[r2SCAN+rVV10] orthorhombic Pca2_1 ZrO2 with Y and Ga on 3.12% and 3.12% of the cation sites and compensating V_O on 1.56% of the O sites, stress-free, single Zr30YGaO63 special quasirandom structure, lowest-barrier path found without constraints for polarization reversal in 32 formula units (remark: not checked against measurements; its saddle is one of uniform reversal): ΔEsw (switching barrier) = 23.1 meV per formula unit
[ωB97M-V/SMD//B3LYP-D4] the aqueous cleavage of the Si-N bond of Si(NH2)(OH)2-NHSiH3 (a cluster model of silicon nitride) by HF, 3 further explicit waters, etchant at 1 mol/L, associative path (remark: this method missed its lab check): electronic energy of the adduct (third intermediate) referenced to the infinitely separated reactants = -79.4 kJ mol⁻¹, Eel(TS4, Si–N cleavage) − Eel(separated reactants) = -69.4 kJ mol⁻¹, electronic energy of the product complex relative to the isolated reactants = -145.2 kJ mol⁻¹
[TASK] an O vacancy near the interface of amorphous SiO2 on amorphous InGaZnO4 (model 2), 2.3 Å into the amorphous InGaZnO4 from interface 1, at a site bonded to 1 Ga + 1 In + 1 Zn (remark: one site in one model; a metastable level in HSE06; includes a wider rearrangement of the stack; the same calculation in HSE06 missed its lab check): (+1/0) charge transition level above the VBM of amorphous InGaZnO4 = 1.34 eV
[r2SCAN+rVV10//rev-vdW-DF2] dehydrogenation of CH3OH* to CH3O* by adsorbed N,N'-dimethylacetamidinate to form the adsorbed amidine on Rh(111), HMe-amd: N,N'-dimethylacetamidine, Me-amd: N,N'-dimethylacetamidinate (remark: not checked against measurements; the slab's lower magnetic state isn't used): ΔrE for separately adsorbed species = -0.22 eV
[r2SCAN on r2SCAN+rVV10 geometries] TiN(111) slab capped by a complete layer of NH in place of the next N plane (remark: an idealized termination): electron work function = 2.43 eV
[HSE] ZnInGaO4 (R3m), Ag on Ga's site (remark: a further charge may be stable): q_max (stable charge states) = 0.00 e, lowest thermodynamically stable charge state = -1 e
[B2GP-PLYP-D3(BJ)//ωB97X-D3(BJ)] the gas-phase dissociation Li(OH) → Li + OH (remark: not checked against measurements): BDE at 0 K = 4.32 eV
[r2SCAN (VASP)] silicon carbide (P6_3mc), sulfur substituting for silicon at a (0001) quadruple Shockley-type stacking fault, (4,4) in Zhdanov notation,, 4H, Zhdanov notation read toward the Si face, charge state 0, relative to the same defect on the bulk cubic site (remark: not checked against measurements; a lower structure may be missing): relative energy of the site in a hexagonally stacked layer 0.9 Å from the fault centre towards the anion-terminated face = -0.011 eV, segregation energy in a cubic-stacked layer 1.6 Å from the fault centre towards the cation face = -0.049 eV, E_site (cubic stacking, 3.5 Å from the fault midplane toward the anion face) = -0.125 eV, segregation energy in a cubic-stacked layer 4.1 Å from the fault centre towards the cation face = -0.074 eV, site energy ΔE in a hexagonal (h) stacking environment, 14.2 Å from the centre of the planar defect towards the cation-terminated face = 0.024 eV
[ωB97M-V//ωB97X-D3(BJ)] gas-phase ion-pair formation e⁻ + WOF4(OMe2) → WF4(OMe2)⁺ + O⁻ + e⁻ (remark: not checked against measurements): thermochemical threshold Eth(0 K) = 12.94 eV
[r2SCAN on r2SCAN+rVV10 geometries] bare NiSi(010), in the setting Pnma, whose b is the shortest axis, F atom (bonded to W; F-W 1.87 Å) of intact adsorbed WF6, coverage 0.89 per nm² (remark: the thin slab distorts; the surface is metastable, as it has a lower form; partly dissociated, with a bond stretched by over 18%; at best metastable, as a reacted form is lower): Bader atomic charge q(F) in the electronic ground state = -0.59 e, atoms-in-molecules (AIM) charge on F with the core vacancy present and its charge counted = 0.03 e, Bader electrons gained by the adsorbate upon core-hole creation (overestimates the charge transfer) = 0.85
[HSE06 on r2SCAN geometries] indium zinc oxide (amorphous, 5 In per 1 Zn), O atom (bonded to 3 In; 3.63 Å from the defect) at an O vacancy (charge +2; the missing O was bonded to 3 In and 1 Zn; nearest metals Zn at 2.5 Å, In at 2.6 Å, In at 2.7 Å, In at 2.7 Å and In at 3.0 Å) (remark: such values missed their lab check; a learned potential made the glass): ¹⁷O quadrupolar coupling constant C_Q = 5.72 MHz
[r²SCAN] cobalt disilicide (Fm-3m), vacancy-mediated molybdenum diffusion, substitutional on the Co site, paired with V_Co (remark: this method missed its lab check; a structure wasn't relaxed in its final electronic state; an upper bound): activation energy for diffusion with a frozen-in vacancy concentration = 1.59 eV
[HSE06 (partly with r2SCAN force constants) + T-matrix and Boltzmann transport] bixbyite indium oxide (Ia-3), Ta_In center, 1 × 10²⁰ cm⁻³ defects in the +2 charge state on C2 indium sites, excluding phonon scattering by free carriers (remark: the same calculation in r2SCAN missed its lab check on dopants that give free carriers; the defect's scattering is probably a little low): κ_lat(200 K) = 18.6 W/mK, κ_lat(400 K) = 8.58 W/mK, κ_lat(600 K) = 5.89 W/mK
[a collision-limit estimate on CCSD(T)//PBE0-D3(BJ)] gas-phase reaction IrCp(C2H4)2 → Ir(C2H4)2 + Cp (remark: not checked against measurements): log10 of an upper bound on the high-pressure rate constant in s⁻¹ at 200 °C = -20.6, log10 of an upper bound on the high-pressure rate constant in s⁻¹ at 300 °C = -13.5, log10 of an upper bound on the high-pressure rate constant in s⁻¹ at 400 °C = -8.5
[optB88-vdW on rev-vdW-DF2 geometries] α-quartz SiO2(0001) surface with a geminal silanol density of 9.7 nm⁻², ordered monolayer of the silanetriol C6H7F9O3Si (O-H* + R-Si(OH)3 → O-Si(OH)2R* + H2O, R = 1H,1H,2H,2H-perfluorohexyl) (remark: this kind of calculation missed its lab check; the silanes aren't cross-linked): optimal packing density in terms of energy per molecule, comparing 2.44 and 3.25 = 2.44 molecules/nm²
[RPBE ΔSCF on r2SCAN+rVV10 geometries] O-covered Ir(111) (0.25 ML, fcc sites, 2×2), F atom (bonded to Mo; one of 4 alike) of intact adsorbed MoF6, coverage 0.98 × 10¹⁴ cm⁻² (remark: not checked against measurements; partly dissociated, with a bond stretched by over 18%; a bond of the surface opens): F 1s BE shift (after adding the work function of the surface without adsorbates, reference: F attached to Mo in MoF6 vapor) = -4.43 eV
[HISS] single N2 molecule in an interstitial position in amorphous 1:5 Ga-Zn oxide, EF = E_CBM, with respect to N2(g), site bordering a void, geometry at charge 0: N2 molecule, both N atoms without metal bonds (remark: a learned potential made the glass; not checked against measurements; without dispersion; one site in one model): defect formation energy, q = 0 = 1.31 eV
[DD-r2SCAN] monoclinic hafnium oxide, La_Hf-H_i associate, spin magnetic moments of 0 and 1 μB in charge states 0 and -1, respectively (remark: one charge is never the lowest (negative U); such values missed their lab check): Franck–Condon energy EFC in final charge state 0, from the ground-state geometry of initial charge state -1 = 1.08 eV, Huang–Rhys factor S for relaxation in charge state 0 from the geometry of charge state -1 = 27, ħΩ (charge 0, 0/-1 configuration coordinate) = 33 meV, ħΩ (charge -1, 0/-1 configuration coordinate) = 30 meV
[r2SCAN+rVV10] orthorhombic (Pca2_1) Hf0.5Zr0.5O2(001) ferroelectric capacitor with Zr-terminated ZrB2(0001) electrodes at zero bias, film thickness 8 cation planes, chemically ordered alloy, AlB2-structured ZrB2 strained in-plane to match the film, atomically sharp interfaces, single-domain state, P measured from cubic fluorite (remark: not checked against measurements; the film became distorted at an interface): zero-field Pz of the mid-film structure (cubic fluorite reference) = 48.8 μC/cm2, electric displacement field (D) at the film midplane = 47.7 μC/cm2, out-of-plane strain at the film centre with respect to bulk constrained to the same in-plane lattice = 0.2 %, average out-of-plane polar displacement of cations relative to anions in the bulk = 0.29 Å
[PBEsol on r2SCAN+rVV10 geometries] Ca substituting for Pb at the 180° domain wall on (100) in tetragonal PbTiO3, epitaxially strained to SrTiO3 (a and b fixed), charge state q = 0, defect at fractional coordinates (0, 0, 0) of the non-polar parent cell, one defect per 65 Å² of wall, planar wall motion (remark: not checked against measurements): migration barrier for the domain-wall step through the defect, easier direction = 0.308 eV, domain-wall step barrier through the defect, harder direction = 0.360 eV, overall energy barrier for the domain wall to pass the defect, easier direction = 0.362 eV, highest overall energy barrier for domain-wall motion past the defect in the harder direction = 0.363 eV, pristine-wall migration barrier for the same area of wall = 0.317 eV
[r2SCAN+rVV10] bare Mo(110) surface, chlorotrimethylsilane adsorbed, lateral cell area: 1.12 nm²: molecular ΔE_ads (negative for binding) = -0.79 eV
[r²SCAN] alpha-gallium oxide (R-3c), C_O center: minimum C–O interatomic distance in charge state +4 = 1.32 Å, C displacement from the ideal lattice site, charge state +4 = 1.45 Å, minimum C–O interatomic distance in charge state +2 = 1.48 Å, C displacement from the ideal lattice site, charge state +2 = 1.19 Å, minimum C–Ga interatomic distance in charge state -1 = 1.92 Å, C displacement from the ideal lattice site, charge state -1 = 0.01 Å
[ωB97M-V//ωB97X-D3(BJ)] gaseous LaMe3, name: trimethyllanthanum: ΔE_relax (cation, neutral geometry → cation geometry) = -0.92 eV, ΔE_relax (anion, neutral geometry → anion geometry) = -0.03 eV
[ωB97M-V//ωB97X-D3(BJ)] electron-attachment-induced fragmentation of vapor-phase MoBr3 into MoBr2⁻ and neutral Br (remark: not checked against measurements): thermochemical threshold Eth(0 K) = 0.60 eV
[r2SCAN+rVV10] SiH2 adsorbed on the hydroxylated (0001) surface of α-Al2O3, with 15.3 bridging OH groups per nm², molecular adsorption, coverage 0.73 nm⁻²: surface deformation energy = 0.44 eV, molecular deformation energy on adsorption = 0.01 eV, interaction energy of adsorbate and substrate frozen in their adsorbed geometries = -2.44 eV, nonlocal dispersion component of E_ads = -0.20 eV, change in vibrational zero-point energy (ZPE) due to adsorption = 0.14 eV, ω_max of the adsorbate (harmonic) = 1995 cm^-1
[GGA-PBEsol] CGaMo2 MAX phase, DFT-r2SCAN optimised crystal structure: ρλ along the a axis at constant λ = 7.59 ×10⁻¹⁶ Ω m², resistivity–mean free path product for transport along c, constant-λ approximation = 15.8 ×10⁻¹⁶ Ω m², ρλ (constant λ, from direction-averaged σ) = 9.18 ×10⁻¹⁶ Ω m²
[r²SCAN] a-Ru37Ta37N26, spin-degenerate calculation (remark: not checked against measurements; a learned potential made the glass; rough, from one cell): bulk modulus = 230 GPa
[rev-vdW-DF2] the reaction (CH3)3CNH2* → (CH3)3CNH* + H* on Si-terminated Mo5Si3(110) (remark: not checked against measurements): ΔrE for separately adsorbed species = -0.88 eV
[scalar-relativistic r2SCAN] an isolated pair of neutral Ar and Cd atoms, lowest electronic state found, spin-unrestricted: net number of unpaired spins at a separation of 1.4 Å = 0.00, net number of unpaired spins at a separation of 1.5 Å = 0.00, net number of unpaired spins at a separation of 1.6 Å = 0.00, net number of unpaired spins at a separation of 1.8 Å = 0.00, net number of unpaired spins at a separation of 2 Å = 0.00, net number of unpaired spins at a separation of 2.2 Å = 0.00
[HSE06 on r2SCAN geometries] indium gallium oxide (amorphous, 2 In per 1 Ga), In atom (neighbours O at 2.11, 2.19, 2.21, 2.23, 2.25, 2.28 and 2.51 Å; nearest metal Ga at 3.02 Å; 3.18 Å from the defect) at interstitial H (charge 0; as H on metal; nearest metals In at 2.1 Å, Ga at 2.7 Å, In at 2.8 Å, In at 3.2 Å and Ga at 3.2 Å) (remark: a learned potential made the glass; the structure isn't a minimum in HSE06; this form is never the stable one in HSE06): Ns↑ − Ns↓ in the atom's PAW sphere = -0.001 electrons, p-orbital spin population in the atom's PAW sphere = -0.001 electrons, l = 2 spin population in the atom's PAW augmentation sphere = 0.000 electrons
[HSE06 on r2SCAN geometries] heavily oxygen-doped InAs (F-43m, 1.1×10²¹ dopant atoms/cm³ on 6.25% of the arsenic sites), periodic dopant array, charge state q = 0, cell fixed to the undoped r2SCAN+rVV10 lattice, no SOC (remark: not checked against measurements; its carriers are neither clearly free nor bound; the conduction band edge is ill-defined): energy of the lowest split conduction-band-edge level in the doped crystal relative to the undoped edge = -0.858 eV, spectral weight of the lowest level of the split conduction band edge = 71 %, doping-induced energy shift of the second level from the bottom of the split CB edge manifold = 1.512 eV, spectral weight of the second-lowest level of the split conduction band edge = 23 %
[r2SCAN+rVV10] bare Ru(0001) surface, reaction [C2H3O2]* + HfCp(OMe)3 → OMe* + [C2H3O2]Hf(C5H5)(OMe)2* (HfCp(OMe)3 = (cyclopentadienyl)trimethoxohafnium) at a full inhibitor layer of acetic acid (bound by AcOH → C2H3O2* + ½ H2; 7.6 per nm²), less one molecule per cell,, lateral cell area: 1.57 nm² (remark: not checked against measurements): reaction energy from the separated reactants to the adsorbed products = -0.24 eV